Simulation summary

| crystal | symmetry | system | method | remark | result |
|---|---|---|---|---|---|
| Hf4ZrCN4 | R3m | -1.2% uniaxial strain along [1-100] | PET-OMat-S (machine-learned potential) | - | ΔE vs. the undeformed cell 1.857 meV per atom; σ (uniaxial, tension positive) -4.144 GPa |
| ScTaCl8 | No. 3 | (001)-plane biaxial strain: +2% | PET-OMat-S+D3(BJ) (machine-learned potential) | - | ΔE vs. the undeformed cell 2.193 meV per atom; average of the two in-plane principal stresses (tension taken as positive) 0.631 GPa |
| CaMnTe2 | No. 12 | -0.75% [010] uniaxial strain | SevenNet-l3i5 (machine-learned potential) | - | ΔE vs. the undeformed cell 0.259 meV per atom; σ (uniaxial, tension positive) -0.383 GPa |
| Cs3KAg2Sb2 | Pm | +3% biaxial strain in the (001) plane | GGA-PBE | - | ΔE vs. the undeformed cell 2.422 meV per atom; average of the two in-plane principal stresses (tension taken as positive) 0.309 GPa |
| GeHf5N8 | No. 82 | ε_biax = -2.25% in the (001) plane, all other strains zero | GGA-PBE | doubtful | ΔE vs. the undeformed cell 10.71 meV per atom |
| MgZn2SeTe2 | No. 44 | (001)-plane biaxial strain: -2.4% | GGA-PBEsol | - | ΔE vs. the undeformed cell 6.215 meV per atom; average of the two in-plane principal stresses (tension taken as positive) -1.518 GPa |
| AlNbO4 (aluminium niobate) | No. 30 | (100)-plane biaxial strain: -2.25% | MACE-MPA-0 (machine-learned potential) | - | ΔE vs. the undeformed cell 11.73 meV per atom; average of the two in-plane principal stresses (tension taken as positive) -8.279 GPa |
| SnO (stannous oxide) | - | ultrathin sheet, uniaxial strain of +3% parallel to the shortest primitive vector, no Poisson relaxation | PET-OMat-S (machine-learned potential) | - | ΔE vs. the undeformed cell 3.716 meV per atom; 2D uniaxial stress σ (positive in tension) 1.067 N/m |
| Sr2ZrSnO6 | P4/m | +0.5% biaxial strain in the (110) plane | rigid-ion Morse (force field) | - | ΔE vs. the undeformed cell 0.797 meV per atom; average of the two in-plane principal stresses (tension taken as positive) 1.834 GPa |
| MnFeCo3Ni3 | No. 166 | (0001)-plane biaxial strain: +1.5% | MACE-MPA-0 (machine-learned potential) | - | ΔE vs. the undeformed cell 5.905 meV per atom; average of the two in-plane principal stresses (tension taken as positive) 5.397 GPa |
| Mo3WS8 | No. 44 | (010)-plane biaxial strain: +2% | optB88-vdW | - | ΔE vs. the undeformed cell 12.08 meV per atom; average of the two in-plane principal stresses (tension taken as positive) 5.072 GPa |
| CoRh2CuAl8 | Cmmm | -3% biaxial strain in the (100) plane, other dimensions held | CHGNet 0.3.0 (machine-learned potential) | - | ΔE vs. the undeformed cell 23.01 meV per atom; average of the two in-plane principal stresses (tension taken as positive) -8.490 GPa |
| GeSi4C4Sn | Imm2 | +3% biaxial strain in the (001) plane, other dimensions held | PET-OMat-S (machine-learned potential) | - | ΔE vs. the undeformed cell 22.60 meV per atom; average of the two in-plane principal stresses (tension taken as positive) 8.637 GPa |
| Al2NP | No. 160 | (11-20)-plane biaxial strain: -1% | GGA-PBEsol | - | ΔE vs. the undeformed cell 2.172 meV per atom; average of the two in-plane principal stresses (tension taken as positive) -2.439 GPa |
| Pb3ZrTi2O9 | No. 25 | (100)-plane biaxial strain: +1.5% | LDA | - | ΔE vs. the undeformed cell 3.260 meV per atom; average of the two in-plane principal stresses (tension taken as positive) 2.893 GPa |
| B2Nb2SO7 | No. 8 | ε_biax = -3% in the (010) plane, all other strains zero | PET-OMat-S (machine-learned potential) | - | ΔE vs. the undeformed cell 28.82 meV per atom; average of the two in-plane principal stresses (tension taken as positive) -15.85 GPa |